Calculations on a sheet of Zr3VSe8 in R-3m (1 layer) with rVV10 yield a mean nearest-neighbour distance of 2.642 Å, a thickness excluding van der Waals radii of 3.289 Å and a unit cell dimension a of 7.460 Å. Calculations on the (010) surface of La2AgSi in P21/m (6.6 Å film) with r2SCAN yield a mean nearest-neighbour distance of 2.979 Å, a slab thickness between the outermost nuclei of 4.753 Å and a minimum interatomic distance of 2.679 Å. With r2SCAN, we obtain for a (110)-oriented surface of ScZrP2 in P4/mmm (10.5 Å thick film) a mean nearest-neighbour distance of 2.575 Å, a slab thickness between the outermost nuclei of 8.137 Å and a minimum interatomic distance of 2.480 Å. With PBEsol, we obtain for a slab model of the (010) surface of RbAg2Cl3 (thickness ≈ 8 Å, indices referred to the ordered cell, Cu substituted for the outermost Ag) a mean nearest-neighbour distance of 2.541 Å, a thickness excluding van der Waals radii of 5.407 Å and a nearest-neighbour distance from a substitution site to the rest of the slab of 2.284 Å. With PBEsol, we obtain for a (10-11) film of CoPt4 (about 7 Å thick ({733} on the underlying cubic axes), with Pd for the outermost Pt) a mean nearest-neighbour distance of 2.579 Å, a thickness excluding van der Waals radii of 6.624 Å and a nearest-neighbour distance from a substitution site to the rest of the slab of 2.552 Å. Calculations on a (010)-oriented surface of Y2Se2Te in Immm (8.4 Å thick film) with HSE06 yield a mean nearest-neighbour distance of 2.831 Å, a slab thickness between the outermost nuclei of 6.814 Å and a minimum interatomic distance of 2.722 Å. With r2SCAN, we obtain for a (110)-oriented surface of Zr5In3 in Fmmm (5.1 Å thick film) a mean nearest-neighbour distance of 3.050 Å, a slab thickness between the outermost nuclei of 3.702 Å and a minimum interatomic distance of 3.037 Å. With HSE06+D3, we obtain for a nanosheet of Ti2PdS6 in P-1 (N = 3 layers) a mean nearest-neighbour distance of 2.280 Å, a thickness excluding van der Waals radii of 14.82 Å and a mean layer spacing of 5.686 Å. Calculations on a (001)-oriented surface of La2NiS in Cmcm (4.1 Å thick film) with PBEsol yield a mean nearest-neighbour distance of 2.618 Å, a slab thickness between the outermost nuclei of 2.562 Å and a minimum interatomic distance of 2.382 Å. With r2SCAN, we obtain for a (110)-oriented surface of antifluorite Li2S in Fm-3m (4.0 Å thick film) (remark: doubtful) a mean nearest-neighbour distance of 2.360 Å and a minimum interatomic distance of 2.360 Å. With r2SCAN, we obtain for a (11-20)-oriented surface of SrCuBi in P63/mmc (6.9 Å thick film) a mean nearest-neighbour distance of 2.816 Å, a slab thickness between the outermost nuclei of 5.026 Å and a minimum interatomic distance of 2.557 Å. With PBEsol, we obtain for a slab model of the (110) surface of La8Zn (~8 Å thick ({100} of the parent cubic lattice), outermost La replaced by Sm) a mean nearest-neighbour distance of 3.283 Å, a thickness excluding van der Waals radii of 4.806 Å and a nearest-neighbour distance from a substitution site to the rest of the slab of 3.204 Å. With r2SCAN, we obtain for a (11-20)-oriented surface of ZrAgAl in P63/mmc (6.8 Å thick film) a mean nearest-neighbour distance of 2.760 Å, a slab thickness between the outermost nuclei of 4.751 Å and a minimum interatomic distance of 2.644 Å. Calculations on a slab model of the (110) surface of ErZn (ca. 7 Å thick, outermost erbium exchanged for lutetium) with PBEsol yield a mean nearest-neighbour distance of 2.951 Å, a thickness excluding van der Waals radii of 4.793 Å and a nearest-neighbour distance from a substitution site to the rest of the slab of 2.932 Å. With r²SCAN+rVV10, we obtain for a sheet of SnPO3F in P21/c (2 layers) a mean nearest-neighbour distance of 1.627 Å, a thickness excluding van der Waals radii of 10.90 Å and a mean layer spacing of 6.285 Å. With PBEsol, we obtain for a slab model of the (100) surface of ordered W0.75Mo0.25C (~7 Å thick ({11-20} of the parent hexagonal lattice), outermost Mo replaced by V) a mean nearest-neighbour distance of 2.091 Å, a thickness excluding van der Waals radii of 5.568 Å and a nearest-neighbour distance from a substitution site to the rest of the slab of 1.961 Å. Calculations on a (100)-oriented surface of Y8Ti in I4/mmm (10.4 Å thick film) with r2SCAN yield a mean nearest-neighbour distance of 3.365 Å, a slab thickness between the outermost nuclei of 8.739 Å and a minimum interatomic distance of 3.288 Å. With r2SCAN, we obtain for a (100)-oriented surface of Pd3Se in Cmcm (11.5 Å thick film) a mean nearest-neighbour distance of 2.408 Å, a slab thickness between the outermost nuclei of 10.30 Å and a minimum interatomic distance of 2.358 Å. Calculations on a (100)-oriented surface of Zr3Ta2C5 in C2/m (9.3 Å thick film) with r2SCAN yield a mean nearest-neighbour distance of 2.139 Å, a slab thickness between the outermost nuclei of 8.117 Å and a minimum interatomic distance of 2.026 Å. With r2SCAN, we obtain for the (0001) surface of YbHg3 in P63/mmc (9.9 Å film) a mean nearest-neighbour distance of 3.152 Å, a slab thickness between the outermost nuclei of 7.979 Å and a minimum interatomic distance of 3.104 Å. Calculations on a (110)-oriented surface of Cu2CdSiS2Te2 in Fmm2 (11.5 Å thick film) with r2SCAN yield a mean nearest-neighbour distance of 2.310 Å, a slab thickness between the outermost nuclei of 11.50 Å and a minimum interatomic distance of 2.067 Å. Calculations on the (100) surface of Ti5WZn2 in I4/mmm (6.8 Å film) with r2SCAN yield a mean nearest-neighbour distance of 2.671 Å, a slab thickness between the outermost nuclei of 4.626 Å and a minimum interatomic distance of 2.595 Å. With PBEsol, we obtain for a slab model of the (100) surface of Au3InGaSb (thickness ≈ 8 Å, indices referred to the ordered cell, Al substituted for the outermost In) a mean nearest-neighbour distance of 2.599 Å, a thickness excluding van der Waals radii of 4.991 Å and a nearest-neighbour distance from a substitution site to the rest of the slab of 2.466 Å. Calculations on a (11-20)-oriented surface of InGa4P2Sb3 in R3m (8.4 Å thick film) with r2SCAN yield a mean nearest-neighbour distance of 2.480 Å, a slab thickness between the outermost nuclei of 7.181 Å and a minimum interatomic distance of 2.315 Å.